Relaxed structures from a DFT study of these cases:
- an O dangling bond (backed by one Al and one H) with added H near the interface of amorphous Al2O3 on monolayer WSe2
- an O dangling bond (backed by one Al and one H) near the interface of amorphous Al2O3 on monolayer WSe2

They can include metastable forms and reference structures, such as a clean host or a free molecule. Learned potentials proposed many of the starting structures, and made any amorphous part.

A periodic cell (Al64H8O100Se32W16), relaxed in r2SCAN+rVV10:
220
Lattice="13.1978 0 0 0 11.4296 0 0 0 19.3007" pbc="T T T"
Se 3.883 6.566 1.545
Se 5.537 9.454 1.54
Se 0.59 0.87 1.645
Se 3.886 0.883 1.566
Se 7.196 0.891 1.575
Se 10.49 0.896 1.616
Se 2.22 3.727 1.578
Se 5.537 3.725 1.581
Se 8.837 3.748 1.618
Se 12.119 3.768 1.64
Se 0.565 6.587 1.595
Se 7.196 6.579 1.563
Se 10.482 6.613 1.625
Se 2.227 9.444 1.552
Se 8.845 9.458 1.571
Se 12.126 9.462 1.587
W 3.877 2.782 3.248
W 2.243 5.632 3.236
W 5.535 5.64 3.233
W 0.584 8.504 3.24
W 3.887 8.479 3.198
W 7.178 8.494 3.213
W 2.263 11.339 3.242
W 5.537 11.357 3.226
W 0.589 2.804 3.279
W 7.184 2.783 3.262
W 10.48 2.799 3.292
W 8.828 5.652 3.273
W 12.123 5.654 3.293
W 10.484 8.515 3.266
W 12.13 11.348 3.279
W 8.827 11.356 3.253
Se 0.613 0.874 4.908
Se 3.898 0.873 4.911
Se 7.172 0.871 4.916
Se 10.473 0.873 4.936
Se 2.247 3.746 4.934
Se 5.526 3.741 4.915
Se 8.816 3.745 4.948
Se 0.604 6.598 4.911
Se 3.889 6.592 4.889
Se 7.165 6.611 4.908
Se 10.471 6.62 4.945
Se 2.265 9.422 4.882
Se 5.518 9.439 4.869
Se 8.802 9.441 4.895
Se 12.144 9.449 4.934
Se 12.136 3.746 4.965
H 1.462 7.696 7.041
H 1.738 11.209 7.145
H 9.574 6.251 7.443
O 12.367 0.594 7.676
H 7.472 8.499 7.733
O 6.991 9.345 7.782
O 9.732 10.274 7.759
O 1.509 10.553 7.816
O 1.428 2.219 7.907
O 9.482 5.435 7.941
Al 10.65 0.409 8.047
O 1.363 7.637 8.002
O 6.893 6.124 8.137
O 4.248 7.5 8.113
O 9.119 1.137 8.225
O 6.637 0.447 8.308
O 11.68 3.236 8.348
O 7.09 3.389 8.318
O 12.06 6.007 8.337
O 12.163 8.971 8.34
O 4.306 1.93 8.399
Al 8.054 10.879 8.364
Al 12.996 2.173 8.451
O 4.413 4.73 8.532
Al 5.346 8.931 8.488
O 4.246 10.298 8.603
Al 13.029 10.568 8.589
Al 5.395 3.292 8.701
Al 12.898 7.392 8.723
Al 10.944 4.743 8.834
Al 7.966 4.959 8.814
Al 5.388 6.3 8.891
Al 5.076 0.409 8.985
Al 10.593 9.441 9.046
Al 2.633 2.008 9.078
Al 8.276 2.334 9.111
Al 2.762 7.324 9.051
Al 2.473 10.276 9.366
O 9.334 3.699 9.538
O 11.377 11.026 9.641
O 5.961 8.014 9.826
O 2.332 5.842 9.87
O 9.781 8.198 9.877
O 2.724 0.474 10.019
O 0.749 10.074 10.026
O 8.374 10.47 10.103
O 13.177 1.72 10.221
Al 3.625 4.603 10.2
O 2.915 8.669 10.217
O 2.491 3.178 10.431
O 5.299 3.374 10.531
O 0.14 7.413 10.473
O 7.747 1.731 10.649
O 5.117 0.614 10.729
O 7.614 5.014 10.663
O 10.66 5.494 10.653
O 4.939 5.913 10.651
Al 11.969 0.707 11.14
Al 1.025 5.962 11.128
Al 8.535 8.946 11.117
Al 9.246 4.423 11.242
O 0.078 4.437 11.26
Al 10.707 7.241 11.282
Al 8.568 0.267 11.446
Al 0.002 9.193 11.38
Al 0.922 2.774 11.508
Al 5.765 7.644 11.502
Al 6.156 1.798 11.554
Al 6.041 4.736 11.593
Al 3.537 0.594 11.664
O 10.253 0.908 11.653
O 11.473 8.841 11.703
O 9.093 7.441 11.979
Al 3.014 8.66 12.007
O 6.909 8.914 12.03
O 10.456 3.455 12.158
Al 11.743 4.704 12.172
O 12.651 10.817 12.241
O 3.624 10.348 12.412
O 1.886 0.997 12.544
O 2.027 6.197 12.501
O 9.087 10.073 12.486
O 7.073 0.415 12.562
O 12.569 1.829 12.64
O 6.46 6.342 12.648
O 4.398 7.777 12.64
O 1.33 8.854 12.55
O 6.622 3.275 12.65
O 11.689 6.459 12.653
O 4.33 1.871 12.801
O 4.534 4.757 13.027
O 1.813 3.449 13.072
O 8.767 5.09 13.129
Al 10.847 9.985 13.069
Al 10.61 1.903 13.22
Al 8.122 6.729 13.169
Al 0.333 0.49 13.474
Al 7.389 9.642 13.61
Al 2.65 5.102 13.727
O 8.753 2.184 13.781
O 12.24 4.272 13.827
Al 5.022 6.457 13.813
Al 2.759 1.953 13.896
Al 5.221 3.203 13.919
Al 7.978 3.753 13.905
O 10.83 0.063 14.05
Al 7.529 0.985 14.147
Al 3.971 10.376 14.144
Al 11.837 7.053 14.287
Al 1.208 8.957 14.29
Al 0.507 3.551 14.383
O 7.919 8.023 14.358
O 11.001 8.675 14.373
O 5.601 9.954 14.635
O 0.523 10.537 14.706
O 3.591 6.186 14.844
O 7.956 10.858 14.798
O 3.346 0.454 14.877
O 6.165 1.798 14.935
O 0.961 1.855 14.857
O 6.58 4.302 14.866
O 0.241 7.632 14.947
O 2.906 9.093 14.85
O 11.01 2.306 14.98
O 3.691 3.196 14.953
O 1.428 4.905 15.055
Al 11.235 4.05 15.321
O 11.126 5.936 15.474
O 5.873 6.951 15.459
Al 10.666 0.637 15.735
O 9.431 4.167 15.914
Al 7.592 7.631 16.098
Al 10.595 8.935 16.117
O 12.824 3.603 16.244
O 8.991 1.194 16.42
Al 4.428 6.43 16.355
Al 5.791 10.141 16.415
O 12.273 0.503 16.539
O 9.441 7.699 16.53
O 9.957 10.466 16.543
Al 0.223 10.561 16.531
Al 0.297 1.856 16.649
Al 6.658 4.694 16.57
Al 8.266 10.901 16.552
Al 3.236 0.527 16.652
Al 6.114 1.759 16.71
Al 3.664 3.486 16.713
Al 0.916 4.799 16.742
Al 9.686 5.927 16.671
Al 3.059 8.96 16.668
Al 0.216 7.796 16.772
O 7.209 9.211 16.835
O 7.802 5.973 16.89
O 12.183 9.062 16.883
Al 8.999 2.816 17.021
O 4.888 4.796 17.001
O 1.373 9.164 17.01
O 4.091 10.39 16.975
O 6.626 0.145 17.094
O 1.528 0.505 17.097
O 4.365 1.871 17.165
O 7.186 3.098 17.266
O 2.085 3.64 17.351
O 3.782 7.608 17.372
O 0.395 6.262 17.481
O 10.528 5.469 18.149
O 10.266 2.871 18.225
H 11.445 5.769 18.2
H 11.828 2.436 18.328
O 12.836 2.287 18.363
H 10.449 3.834 18.395
H 13.018 1.621 19.049

A periodic cell (Al64H8O100Se32W16), relaxed in HSE06+D3(BJ):
220
Lattice="13.1978 0 0 0 11.4296 0 0 0 19.3007" pbc="T T T"
Se 3.9 0.88 1.607
Se 7.208 0.885 1.62
Se 2.235 3.722 1.619
Se 5.551 3.72 1.625
Se 0.578 6.581 1.636
Se 3.898 6.562 1.587
Se 7.21 6.572 1.607
Se 2.239 9.441 1.593
Se 5.55 9.45 1.585
Se 8.857 9.453 1.615
Se 12.137 9.457 1.628
Se 0.598 0.87 1.679
Se 10.498 0.891 1.659
Se 8.849 3.74 1.661
Se 12.131 3.759 1.68
Se 10.495 6.603 1.665
W 3.898 8.476 3.226
W 7.191 8.488 3.244
W 0.602 2.799 3.305
W 3.889 2.778 3.276
W 7.197 2.777 3.292
W 10.493 2.791 3.321
W 2.257 5.627 3.263
W 5.548 5.635 3.262
W 8.84 5.645 3.301
W 12.136 5.647 3.32
W 0.598 8.501 3.266
W 10.497 8.508 3.293
W 2.273 11.337 3.265
W 12.142 11.343 3.304
W 5.548 11.352 3.256
W 8.838 11.35 3.284
Se 0.624 0.868 4.919
Se 3.908 0.867 4.923
Se 7.183 0.865 4.932
Se 2.259 3.742 4.947
Se 5.538 3.736 4.93
Se 0.621 6.597 4.92
Se 3.901 6.589 4.902
Se 7.177 6.605 4.923
Se 2.276 9.422 4.895
Se 5.529 9.434 4.884
Se 8.816 9.433 4.911
Se 12.157 9.443 4.943
Se 10.485 0.865 4.951
Se 8.829 3.738 4.962
Se 12.15 3.741 4.975
Se 10.484 6.614 4.957
H 1.423 7.551 7.042
H 1.718 11.185 7.138
H 9.558 6.237 7.445
O 12.353 0.604 7.693
H 7.451 8.507 7.748
O 6.973 9.348 7.804
O 9.724 10.276 7.774
O 1.492 10.553 7.826
O 1.415 2.229 7.922
O 9.468 5.431 7.951
O 1.345 7.615 8.002
Al 10.641 0.404 8.057
O 4.233 7.495 8.114
O 9.116 1.137 8.232
O 6.88 6.114 8.152
O 6.631 0.444 8.322
O 7.084 3.384 8.324
O 12.034 6.031 8.345
O 4.301 1.931 8.398
O 11.687 3.26 8.362
O 12.156 8.982 8.358
Al 8.047 10.883 8.381
Al 12.986 2.183 8.465
O 4.405 4.723 8.53
Al 5.324 8.928 8.493
O 4.238 10.3 8.605
Al 13.018 10.577 8.602
Al 5.39 3.291 8.705
Al 12.885 7.401 8.738
Al 10.937 4.756 8.839
Al 7.954 4.953 8.824
Al 5.376 6.297 8.897
Al 5.066 0.41 8.986
Al 2.628 2.013 9.076
Al 8.274 2.336 9.114
Al 2.748 7.324 9.051
Al 10.588 9.451 9.062
Al 2.463 10.283 9.364
O 9.326 3.701 9.545
O 11.371 11.033 9.65
O 5.93 8.007 9.825
O 2.327 5.844 9.872
O 9.79 8.206 9.895
O 2.724 0.479 10.013
O 0.743 10.084 10.031
O 8.388 10.468 10.11
O 13.167 1.727 10.23
Al 3.617 4.604 10.191
O 2.901 8.675 10.207
O 2.487 3.182 10.427
O 5.297 3.365 10.526
O 0.138 7.413 10.481
O 7.749 1.723 10.644
O 4.928 5.898 10.645
O 5.11 0.615 10.728
O 7.607 5.007 10.666
O 10.656 5.496 10.66
Al 11.966 0.714 11.15
Al 1.024 5.961 11.131
Al 8.554 8.949 11.127
Al 9.243 4.431 11.244
O 0.075 4.44 11.265
Al 10.71 7.242 11.292
Al 8.573 0.269 11.445
Al 0 9.197 11.379
Al 6.159 1.794 11.536
Al 0.92 2.777 11.504
Al 5.766 7.651 11.499
Al 6.029 4.73 11.581
Al 3.532 0.602 11.656
O 10.251 0.915 11.656
O 11.479 8.841 11.714
O 9.097 7.44 11.981
Al 3.014 8.673 11.995
O 6.921 8.911 12.015
O 10.448 3.463 12.163
Al 11.739 4.703 12.174
O 12.646 10.82 12.24
O 3.617 10.356 12.398
O 7.076 0.412 12.547
O 1.878 1.006 12.528
O 2.029 6.183 12.496
O 1.333 8.854 12.539
O 9.093 10.077 12.488
O 12.562 1.829 12.638
O 6.613 3.263 12.631
O 6.45 6.346 12.629
O 4.394 7.782 12.619
O 11.685 6.455 12.655
O 4.317 1.872 12.79
O 4.538 4.751 13.01
O 1.808 3.445 13.063
O 8.746 5.09 13.114
Al 10.854 9.991 13.067
Al 10.608 1.909 13.218
Al 8.107 6.73 13.152
Al 0.332 0.498 13.463
Al 7.393 9.646 13.592
Al 2.648 5.092 13.718
O 8.746 2.186 13.774
O 12.237 4.267 13.825
Al 5.013 6.449 13.787
Al 2.753 1.957 13.876
Al 5.213 3.197 13.896
Al 7.955 3.745 13.863
O 10.829 0.069 14.041
Al 7.522 0.989 14.127
Al 3.967 10.387 14.124
Al 11.832 7.06 14.28
O 7.913 8.026 14.336
Al 1.208 8.964 14.274
Al 0.505 3.548 14.375
O 11.003 8.681 14.367
O 5.597 9.968 14.604
O 0.524 10.543 14.685
O 0.953 1.852 14.84
O 6.578 4.294 14.837
O 3.593 6.178 14.823
O 2.906 9.101 14.822
O 7.948 10.866 14.78
O 3.339 0.461 14.852
O 6.159 1.799 14.91
O 3.686 3.199 14.931
O 0.237 7.643 14.925
O 11.006 2.308 14.977
O 1.427 4.9 15.038
Al 11.237 4.053 15.316
O 5.875 6.943 15.423
O 11.131 5.94 15.467
Al 10.661 0.637 15.72
O 9.453 4.173 15.923
Al 7.592 7.636 16.07
Al 10.595 8.938 16.106
O 12.836 3.597 16.233
Al 4.438 6.431 16.325
O 8.997 1.193 16.413
Al 5.794 10.156 16.376
O 12.27 0.494 16.519
Al 6.665 4.697 16.532
O 9.439 7.702 16.507
O 9.951 10.465 16.524
Al 0.226 10.561 16.502
Al 8.264 10.907 16.527
Al 3.233 0.536 16.621
Al 0.28 1.844 16.624
Al 3.065 8.967 16.634
Al 6.115 1.766 16.681
Al 3.673 3.496 16.689
Al 0.926 4.803 16.726
Al 9.688 5.931 16.66
Al 0.219 7.8 16.745
O 7.202 9.217 16.802
O 7.802 5.979 16.853
O 12.188 9.065 16.866
O 4.093 10.4 16.936
Al 9.005 2.818 17.007
O 4.901 4.801 16.971
O 1.377 9.168 16.974
O 6.626 0.152 17.066
O 1.526 0.511 17.07
O 4.366 1.876 17.134
O 7.19 3.102 17.233
O 2.114 3.684 17.349
O 3.795 7.619 17.328
O 0.407 6.271 17.451
O 10.248 2.876 18.233
O 10.507 5.492 18.151
H 11.42 5.787 18.205
H 11.839 2.427 18.339
O 12.836 2.271 18.352
H 10.423 3.833 18.4
H 13.04 1.631 19.049
